First-principles data

Mg5Zn in P-6m2, (11-20) surface, 4.7 Å film; r²SCAN+D3(BJ) (remark: doubtful: it includes the strain energy of another functional's geometry); γ_surf 0.98 J m-2
Nb5Se4 in I4/m, Ga substituting for Nb (7-fold site), 1 in 15; HISS; density of states within about 0.4 eV of the Fermi energy 0.360 states/eV per atom
gallium orthoniobate (GaNbO₄) in P2/c, (010)-oriented surface, 5.6 Å thick; r²SCAN+D3(BJ)-ATM (remark: doubtful: the cells may differ in a second way, such as a distortion that only some of them made, so their differences needn't come from the stated change); γ_surf 0.80 J m-2
Ag₆Au₅Ga in C2/m, neutral antisite silver on the gold sublattice (Ag_Au) (next to 6 Ag, 4 Au and 2 Ga), 36-atom supercell, referenced to the pure elements; PET-MAD-S 1.6 (machine-learned potential); formation enthalpy 0.04 eV
(100) PtRuTa₂ surface in I4/mmm, 6.1 Å thick; MS0; density of states within about 0.2 eV of the Fermi energy 1.018 states/eV per atom
(110) Ca₃Mg₄Sc surface in P4/mmm, 5.3 Å thick; PBEsol (remark: doubtful); density of states within about 0.2 eV of the Fermi energy 1.079 states/eV per atom
AlHO₄Sr₃ in I4/mcm, neutral aluminum vacancy defect (Vac_Al), supercell of 36 atoms; vdW-DF-C09; net μ_spin per cell 3 μB; maximum spin magnetic moment on a single atom 0.638 μB
NiPtZr₂ in Pmc2₁; HSE06; formation enthalpy -0.84 eV/atom
Ba₃P₄Zn₂ in C2/m; r²SCAN; formation enthalpy -1.02 eV/atom
ordered YbNi₂As₁.₅P₀.₅ in Amm2; r²SCAN; VRH shear modulus G 52.70 GPa; Hill Young's modulus EH 136.9 GPa; ΔH_mix relative to YbNi₂P₂ (I4/mmm) and YbNi₂As₂ (I4/mmm) 1.845 meV atom⁻¹; polycrystalline Poisson's ratio ν (Hill average) 0.299; speed of sound (longitudinal, polycrystalline) 4.507 km s⁻¹; vt (polycrystal) 2.414 km s⁻¹
(110) Al₃Pd₇ surface in C2/m, 15.4 Å thick; vdW-DF3-opt1; density of states within about 0.2 eV of the Fermi energy 0.348 states/eV per atom
(010) Cu₂Na₂S₄Zr surface in C2/m, 7.4 Å thick; PBEsol; γ_surf 0.72 J m-2